Calculated properties

At the DFT (r2SCAN) level, Ta₄W₄CuRu [Cmmm] shows a mean distance from Cu to its 8 nearest neighbours of 2.736 Å.